Computed values

harmonic transition-state theory on optB88-vdW//rev-vdW-DF2 predicts that OC(O)C(O)O* → OC(O)CO* + O* on Cu(111) (remark: the same calculation in rev-vdW-DF2 missed its lab check on barriers) has a log10 kf(200 °C) in s⁻¹ of 0.1, a log10 kf(300 °C) in s⁻¹ of 2.3, a log10 kf(400 °C) in s⁻¹ of 3.9 and a log10 of the site-normalized backward rate constant in s⁻¹ at unit coverages, 300 °C of 9.8.
DFT (LDA) gives wurtzite Al0.75Sc0.25N with La on 16.7% of the cation sites ((0001) film at -2% biaxial strain, one quasi-random Al28Sc12La8N48 cell, uniform polarization reversal through the layered hexagonal structure) (remark: not checked against measurements) a ferroelectric switching barrier of 373.8 meV per formula unit, an energy offset of the reversed-polarization state from the starting state, without dopant migration of -6.4 meV per formula unit and a ferroelectric polarization Ps along c, half of the total reversal 2P_s of 115.4 μC cm⁻².